Computed values

formula	symmetry	case	method	result
CsLi(N3)2	I-42d	gap: G0W0	the Bethe-Salpeter equation (on r2SCAN's bands)	lowest singlet exciton binding energy from the Bethe–Salpeter equation 3.700 eV; splitting between the lowest singlet and the lowest bright exciton 2641 meV; E(first non-dark singlet) − E(S$_{1}$) 412 meV; singlet–triplet energy gap ΔE$_{ST}$ 1048.5 meV
Ba$_{2}$ZrTiO$_{6}$	P4mm, no. 99	-	the Bethe-Salpeter equation (on r2SCAN's bands)	lowest singlet exciton binding energy from the Bethe–Salpeter equation 0.572 eV; splitting between the lowest singlet and the lowest bright exciton 439 meV; total oscillator strength of the first bright excitonic transition 0.18 per nm³; lowest bright exciton oscillator strength for optimally polarised light 0.3 per nm³; singlet–triplet energy gap ΔE$_{ST}$ 62.0 meV
KNaO	P4/nmm	-	the Bethe-Salpeter equation (on r2SCAN's bands)	lowest singlet exciton binding energy from the Bethe–Salpeter equation 0.646 eV; splitting between the lowest singlet and the lowest bright exciton 0.000 meV; total oscillator strength of the first bright excitonic transition 2.44 per nm³; singlet–triplet energy gap ΔE$_{ST}$ 110.4 meV
RbTaWO$_{6}$	Imma, no. 74	-	the Bethe-Salpeter equation (on r2SCAN's bands)	lowest singlet exciton binding energy from the Bethe–Salpeter equation 0.777 eV; splitting between the lowest singlet and the lowest bright exciton 274 meV; E(first non-dark singlet) − E(S$_{1}$) 198 meV; total oscillator strength of the first bright excitonic transition 0.26 per nm³; lowest bright exciton oscillator strength for optimally polarised light 0.8 per nm³; singlet–triplet energy gap ΔE$_{ST}$ 135.0 meV
matlockite-type barium hydride chloride	-	-	the Bethe-Salpeter equation (on r2SCAN's bands)	lowest singlet exciton binding energy from the Bethe–Salpeter equation 0.512 eV; splitting between the lowest singlet and the lowest bright exciton 451 meV; singlet–triplet energy gap ΔE$_{ST}$ 121.9 meV
NbSCl$_{3}$	Cm, no. 8	-	the Bethe-Salpeter equation (on r2SCAN's bands)	lowest singlet exciton binding energy from the Bethe–Salpeter equation 0.862 eV; splitting between the lowest singlet and the lowest bright exciton 297 meV; total oscillator strength of the first bright excitonic transition 0.19 per nm³; lowest bright exciton oscillator strength for optimally polarised light 0.6 per nm³; singlet–triplet energy gap ΔE$_{ST}$ 135.4 meV
metaarsenous acid (HAsO$_{2}$)	P2$_{1}$/c, no. 14	-	the Bethe-Salpeter equation (on r2SCAN's bands)	lowest singlet exciton binding energy from the Bethe–Salpeter equation 1.005 eV; splitting between the lowest singlet and the lowest bright exciton 41 meV; E(first non-dark singlet) − E(S$_{1}$) 41 meV; total oscillator strength of the first bright excitonic transition 4.06 per nm³; lowest bright exciton oscillator strength for optimally polarised light 12.2 per nm³; singlet–triplet energy gap ΔE$_{ST}$ 634.7 meV
KLiZnO$_{2}$	I-4m2, no. 119	-	the Bethe-Salpeter equation (on r2SCAN's bands)	lowest singlet exciton binding energy from the Bethe–Salpeter equation 0.531 eV; splitting between the lowest singlet and the lowest bright exciton 0.000 meV; E(first non-dark singlet) − E(S$_{1}$) 0.000 meV; total oscillator strength of the first bright excitonic transition 0.51 per nm³; lowest bright exciton oscillator strength for optimally polarised light 1.5 per nm³; singlet–triplet energy gap ΔE$_{ST}$ 234.4 meV
K$_{2}$Sn$_{2}$Si$_{2}$O$_{7}$	P-3m1, no. 164	-	the Bethe-Salpeter equation (on r2SCAN's bands)	lowest singlet exciton binding energy from the Bethe–Salpeter equation 0.869 eV; splitting between the lowest singlet and the lowest bright exciton 0.000 meV; E(first non-dark singlet) − E(S$_{1}$) 0.000 meV; total oscillator strength of the first bright excitonic transition 8.32 per nm³; lowest bright exciton oscillator strength for optimally polarised light 12.5 per nm³; singlet–triplet energy gap ΔE$_{ST}$ 602.0 meV
niobium oxide dibromide (NbOBr$_{2}$)	C2, no. 5	-	the Bethe-Salpeter equation (on r2SCAN's bands)	lowest singlet exciton binding energy from the Bethe–Salpeter equation 0.693 eV; singlet–triplet energy gap ΔE$_{ST}$ 274.6 meV
NH4SbS2	C2/c	-	the Bethe-Salpeter equation (on r2SCAN's bands)	lowest singlet exciton binding energy from the Bethe–Salpeter equation 0.370 eV; E(first non-dark singlet) − E(S$_{1}$) 150 meV; singlet–triplet energy gap ΔE$_{ST}$ 158.3 meV
ordered Ba$_{0.5}$Ca$_{0.5}$O$_{2}$	C2/m, no. 12	-	the Bethe-Salpeter equation (on r2SCAN's bands)	lowest singlet exciton binding energy from the Bethe–Salpeter equation 0.973 eV; singlet–triplet energy gap ΔE$_{ST}$ 981.1 meV
SrBPO5	P3121	gap: G0W0	the Bethe-Salpeter equation (on r2SCAN's bands)	lowest singlet exciton binding energy from the Bethe–Salpeter equation 0.728 eV; E(first non-dark singlet) − E(S$_{1}$) 0.000 meV
PdGeS$_{3}$	C2/m, no. 12	-	the Bethe-Salpeter equation (on r2SCAN's bands)	lowest singlet exciton binding energy from the Bethe–Salpeter equation 0.279 eV
PSCl	Cmce, no. 64	-	the Bethe-Salpeter equation (on r2SCAN's bands)	lowest singlet exciton binding energy from the Bethe–Salpeter equation 0.637 eV; splitting between the lowest singlet and the lowest bright exciton 339 meV; total oscillator strength of the first bright excitonic transition 1.70 per nm³; lowest bright exciton oscillator strength for optimally polarised light 5.1 per nm³; singlet–triplet energy gap ΔE$_{ST}$ 539.6 meV
Li$_{6}$Mg$_{5}$In$_{4}$Cl$_{20}$	I4/mmm, no. 139	-	the Bethe-Salpeter equation (on r2SCAN's bands)	lowest singlet exciton binding energy from the Bethe–Salpeter equation 0.786 eV; splitting between the lowest singlet and the lowest bright exciton 0.000 meV; E(first non-dark singlet) − E(S$_{1}$) 0.000 meV; total oscillator strength of the first bright excitonic transition 3.99 per nm³; lowest bright exciton oscillator strength for optimally polarised light 6.0 per nm³
cubic rubidium sulfide	-	-	the Bethe-Salpeter equation (on r2SCAN's bands)	lowest singlet exciton binding energy from the Bethe–Salpeter equation 0.646 eV; splitting between the lowest singlet and the lowest bright exciton 0.000 meV; E(first non-dark singlet) − E(S$_{1}$) 0.000 meV; total oscillator strength of the first bright excitonic transition 2.70 per nm³; lowest bright exciton oscillator strength for optimally polarised light 2.7 per nm³; singlet–triplet energy gap ΔE$_{ST}$ 131.1 meV
NaLiBe2F6	C2/c	gap: G0W0	the Bethe-Salpeter equation (on r2SCAN's bands)	lowest singlet exciton binding energy from the Bethe–Salpeter equation 1.916 eV; splitting between the lowest singlet and the lowest bright exciton 0.000 meV; E(first non-dark singlet) − E(S$_{1}$) 0.000 meV; total oscillator strength of the first bright excitonic transition 1.55 per nm³; lowest bright exciton oscillator strength for optimally polarised light 4.7 per nm³; singlet–triplet energy gap ΔE$_{ST}$ 188.1 meV
PdBrF	P3m1, no. 156	-	the Bethe-Salpeter equation (on r2SCAN's bands)	lowest singlet exciton binding energy from the Bethe–Salpeter equation 0.867 eV; singlet–triplet energy gap ΔE$_{ST}$ 361.7 meV
ScOBr	Cmcm	-	the Bethe-Salpeter equation (on r2SCAN's bands)	lowest singlet exciton binding energy from the Bethe–Salpeter equation 0.878 eV; splitting between the lowest singlet and the lowest bright exciton 2 meV; E(first non-dark singlet) − E(S$_{1}$) 2 meV; total oscillator strength of the first bright excitonic transition 2.34 per nm³; lowest bright exciton oscillator strength for optimally polarised light 7.0 per nm³; singlet–triplet energy gap ΔE$_{ST}$ 93.3 meV
ordered LiBr$_{0.5}$Cl$_{0.5}$	R-3m, no. 166	-	the Bethe-Salpeter equation (on r2SCAN's bands)	lowest singlet exciton binding energy from the Bethe–Salpeter equation 0.547 eV; splitting between the lowest singlet and the lowest bright exciton 0.000 meV; total oscillator strength of the first bright excitonic transition 3.91 per nm³
cubic rubidium borohydride	F-43m, no. 216	-	the Bethe-Salpeter equation (on r2SCAN's bands)	lowest singlet exciton binding energy from the Bethe–Salpeter equation 1.585 eV; splitting between the lowest singlet and the lowest bright exciton 209 meV; total oscillator strength of the first bright excitonic transition 18.80 per nm³
Bi6MoO12	R-3	gap: HSE06	the Bethe-Salpeter equation (on r2SCAN's bands)	lowest singlet exciton binding energy from the Bethe–Salpeter equation 0.323 eV; splitting between the lowest singlet and the lowest bright exciton 101 meV; total oscillator strength of the first bright excitonic transition 0.32 per nm³; lowest bright exciton oscillator strength for optimally polarised light 0.5 per nm³
ZnSb2O4	P42/mbc	-	the Bethe-Salpeter equation (on r2SCAN's bands)	lowest singlet exciton binding energy from the Bethe–Salpeter equation 0.457 eV; splitting between the lowest singlet and the lowest bright exciton 278 meV; E(first non-dark singlet) − E(S$_{1}$) 183 meV; singlet–triplet energy gap ΔE$_{ST}$ 240.2 meV